[r2SCAN+rVV10] perovskite SrTiO3 with 3 Ba for Sr in 4 formula units, lowest arrangement found, (001) film at +3% biaxial strain, space group Pmm2 (remark: not checked against measurements; for one orientation of the dopants): fractional contribution of oxygen to the valence band edge = 0.99, normalised weight w_Ti at the conduction band edge = 0.91, normalised weight w_O at the conduction band edge = 0.08
[r2SCAN+rVV10] bare Mo(100) following sulfur adsorption, 15.2 × 10¹⁴ cm⁻² S added, reaction 1/2 S2(g) → S(surface), 0.79 nm^2 surface supercell (remark: this method missed its lab check; a rebuilt layer, which a real surface needn't reach; r2SCAN+rVV10's magnetism here may be an artefact): average reaction energy from zero to this coverage = -3.00 eV, avg. reaction energy, initial coverage 10.1 nm⁻², final coverage as stated = -1.51 eV
[r2SCAN+rVV10] TiN (100), bare, reaction imidazole → N2C3H3* + H* (by N-H scission, with the H going to the surface's N), simulation cell cross-section 1.16 nm²: H–N bond length of the newly formed bond in the product = 1.03 Å
[r2SCAN-D4//ωB97X-D3(BJ)] gaseous [LiF]2, name: lithium fluoride dimer (remark: not checked against measurements): ionisation energy (vertical) = 11.34 eV, adiabatic ionization energy = 9.92 eV
[PBEsol on HSE06 geometries] Si, B(Si)-Mn(i) complex, charge +1, spin 5/2, about C3v symmetry, nucleus: Si with 1 B at 2.18 Å, 3 Si at 2.37 to 2.48 Å and 1 Mn at 2.60 Å, 2.6 Å from the atom with the most spin, mean of 3 alike (remark: the isotropic part lacks core polarization): ²⁹Si isotropic hyperfine coupling constant = -1.72 MHz, anisotropic part b of the silicon-29 hyperfine interaction (where A∥ = a + 2b) = -1.72 MHz
[HSE] missing O atom with F added, near the boundary of amorphous HfO2 on amorphous InGaZn4O7, 1.0 angstroms inside the HfO2 (amorphous) from interface 1 (remark: one site in one model; not checked against measurements): F binding energy at fixed charge state q = +1 (free-atom reference, positive = bound) = 6.94 eV
[r2SCAN+rVV10] amorphous hydrogenated silicon carbonitride (a-SiCN:H) containing 39 at.% hydrogen (Si36N22C28H54 model), reaction Si-H + H2O → Si-OH + H2 of one molecule with one Si-H bond, at one 1.49 Å bond picked as typical, with the attacked Si bonded to 1 H, 1 N and 2 C, and the leaving H to 1 Si, before the molecule comes (remark: the glass is a bond-switching model): QTAIM charge of the attacked Si center = 2.80 e, net atomic charge of the leaving H from Bader analysis = -0.67 e
[HSE06 on r2SCAN geometries] amorphous oxide with a metal composition of In:Ga:Zn = 1:1:2, O atom (bonded to 1 Ga and 3 Zn; 3.55 Å from the defect) at interstitial H (charge +1; as a hydroxyl; nearest metals Zn at 2.5 Å, Zn at 2.6 Å, Zn at 2.6 Å, Zn at 2.9 Å and Zn at 3.0 Å) (remark: such values missed their lab check; a learned potential made the glass; includes a lasting rearrangement of the glass): C_Q(¹⁷O) = -1.68 MHz
[PBEsol on r2SCAN+rVV10 geometries] a free-standing (110) film of 8 cation layers cut from monoclinic (P21/c) Hf0.5Zr0.5O2, Hf and Zr in alternate planes, with 3 × (O replaced by NH) on each face per 38 Å² cell (remark: not checked against measurements): E_surf (mean of both faces, relative to the crystal and free NH3 and H2O at 0 K) = 2.73 J m⁻², energy above the monoclinic bulk (space group P21/c), with NH3 and H2O referenced to the free molecules at 0 K = 812.3 meV per cation, energy of the parent bulk crystal relative to the bulk monoclinic (P21/c) phase = 0.1 meV per cation, ΔE per O → NH substitution vs. the bare slab (NH3 in, H2O out, negative if favorable) = 1.013 eV
[HSE06 on r2SCAN geometries] amorphous oxide with a metal composition of In:Ga:Zn = 2:1:1, O atom (bonded to 1 In, 1 Ga and 1 Zn; to 1 In, 1 Ga and 2 Zn without the defect; 3.92 Å from the defect) at an O vacancy holding two H (charge +2; as one H on metal and a hydroxyl; the missing O was bonded to 3 In; nearest metals In at 1.9 Å, In at 2.1 Å, In at 2.3 Å, In at 3.1 Å and Ga at 3.3 Å) (remark: such values missed their lab check; a learned potential made the glass): C_Q(¹⁷O) = 5.04 MHz
[HSE] a-Al2O3/a-SiO2 interface with a nearby oxygen vacancy, 0.6 Å into the amorphous Al2O3 from interface 1, total charge +2, reaction: H in the O vacancy + H on a nearby anion → the vacancy + H2 (remark: one path at one site in one model; the H2 is bound to the site; not checked against measurements): energy barrier from the initial state to the transition state = 1.13 eV, energy of the transition state relative to the final state = 0.19 eV, EFS − EIS = 0.94 eV
[r²SCAN] interstitial B in an amorphous SiO2 stack with Ru(0001) electrodes on both sides and 1.1 extra O per nm², d = 1.4 Å from the electrode's outermost plane, interface 1, 10.5×10¹³ cm^-2 (remark: one site in one model): electron transfer to the electrode from the defect (QTAIM/Bader), number of electrons = 0.55, closest-neighbor bond length of the B atom, to O = 1.36 Å, net Bader charge of the B atom = 0.83 e
[LAK on r2SCAN geometries] amorphous oxide with a metal composition of In:Ga:Zn = 4:2:3, O atom (bonded to 1 In and 3 Zn; 3.07 Å from the defect) at an O vacancy holding one H (charge -1; as H on metal; the missing O was bonded to 3 In and 1 Zn; nearest metals In at 2.2 Å, In at 2.2 Å, Zn at 2.3 Å, In at 2.3 Å and Ga at 3.2 Å) (remark: such values missed their lab check; a learned potential made the glass; it may ionize in a larger cell; metals trap two of the electrons, and in HSE06 such forms are almost never as stable as charge +1; the sign means little, as η is near 1): C_Q(¹⁷O) = 2.86 MHz
[r2SCAN-D4//PBE0-D3(BJ)] gas-phase reaction Ir(hfac)(cod) + NH3 → Ir(NH2)(cod) + Hhfac, cod: 1,5-cyclooctadiene, hfac: hexafluoroacetylacetonato (remark: not checked against measurements; a species has a lower, rearranged form): enthalpy of reaction at 298 K = 197.1 kJ mol⁻¹
[HSE] Si dangling bond (backed by three O) near the interface of SiO2 on Si(001) under 1.5% biaxial compression, 3.3 angstroms inside the SiO2 (amorphous) from interface 2 (remark: one site in one model; this method missed its lab check): A_iso(29Si) of the atom with the highest spin population, q = 0 = -1112.3 MHz
[r2SCAN+rVV10] perovskite SrTiO3 with 1 Hf for Ti in 4 formula units, (001) film at +3% biaxial strain, space group P2, pseudocubic axes a ≤ b (remark: this method missed its lab check; for one orientation of the dopants; the cell is polar, so this may be a frozen ferroelectric's response; r2SCAN+rVV10 missed a lab check of how strain shifts anatase's soft mode; omits the quantum motion that keeps real SrTiO3 non-polar): soft-mode frequency (E ∥ a) = 64 cm-1, soft-mode frequency ωs in the b direction = 64 cm-1, soft TO mode frequency for E ∥ c = 38 cm-1, fractional soft-mode contribution to ε_ion along a = 0.20, soft-mode dielectric strength normalised to the sum over all polar phonons (E ∥ b) = 0.20, Δε_soft/ε_ion along c = 0.27
[rev-vdW-DF2] NbCp2 adsorbed on Si-terminated NbSi2(10-12) (remark: this method missed its lab check): formation energy with Nb(s), CH4(g) and H2(g) as reference states = 9.50 eV
[r2SCAN+rVV10//rev-vdW-DF2] NH2N on Ru(10-11) (remark: the same calculation in rev-vdW-DF2 missed its lab check): E_f (vs. NH3(g), H2(g)) = 0.52 eV
[a collision-limit estimate on ωB97M(2)//PBE0-D3(BJ)] gas-phase reaction TaCl4(hmds) → TaCl4 + hmds, hmds: bis(trimethylsilyl)amido (remark: not checked against measurements): upper-limit estimate of log10(k∞ / s⁻¹) at T = 200 °C = -20.8, upper-limit estimate of log10(k∞ / s⁻¹) at T = 300 °C = -13.3, upper-limit estimate of log10(k∞ / s⁻¹) at T = 400 °C = -8.2
[scalar-relativistic ωB97M-V] an isolated pair of neutral Cl and Ge atoms, lowest electronic state found, relative to the separate atoms (remark: not checked against measurements): interaction energy ΔE_int at 0.5 Å = 1069.9 eV, interaction energy ΔE_int at 0.6 Å = 583.1 eV, interaction energy ΔE_int at 0.7 Å = 334.7 eV, interaction energy ΔE_int at 0.8 Å = 206.0 eV, interaction energy ΔE_int at 0.9 Å = 133.1 eV, interaction energy ΔE_int at 1 Å = 87.68 eV
[r2SCAN ΔSCF on r2SCAN+rVV10 geometries] amorphous InGaZnO4 with 6.9 OH groups/nm², surface Zn atom (bonded to 4 O; 1.9 Å below the adsorbate-free surface's top heavy atom) beside reacted SiCl4 (split into Cl3Si (on O) and Cl (on Ga)), 0.86 nm⁻² coverage (remark: its lab check passed, but had no case like this; one small patch, and a learned potential made the glass; the surface is metastable, as it has a lower form; other products may be lower): binding energy offset of the zinc 2p3/2 photoemission peak from the substrate's own peak = 0.30 eV, initial-state contribution to the Zn 2p3/2 core-level shift relative to the substrate peak = 0.09 eV, final-state component of the Zn 2p3/2 CLS (referenced to the substrate line) = 0.21 eV
[PBEsol (partly with r2SCAN force constants) + T-matrix and Boltzmann transport] 3C-SiC (F-43m), Se(C), defects of charge +2 at 1 × 10²⁰ cm⁻³, no scattering by free electrons or holes (remark: the same calculation in r2SCAN missed its lab check on dopants that give free carriers; the defect's scattering is probably a little low; may not be converged in the phonon mesh): lattice thermal conductivity at 300 K with defect scattering from force-constant changes only = 309 W/(m·K)
[GGA-PBEsol] monoclinic (P21/c) Hf0.5Zr0.5O2 with Sc on 12.5% of the cation sites and Ta on 12.5% of the cation sites, stress-free, one quasi-random Hf12Zr12Sc4Ta4O64 cell (remark: not checked against measurements): E − E_Pca2_1 = -58.1 meV per formula unit
[transition-state theory on r2SCAN+rVV10] H/Si0.5Ge0.5(100)-(2×1) (two H per dimer, one on each atom), reaction Si-H* + BuSH → Si-SBu* + H2 (BuSH = butanethiol), 1.22 nm² periodic slab, gas held at 10 Pa (remark: not checked against measurements; one random arrangement of the alloy): log10 A (s⁻¹) for desorption of the gaseous product at 250 °C = 12.0, log10 of the rate coefficient for desorption of the gaseous product in s⁻¹ at 250 °C = 12.4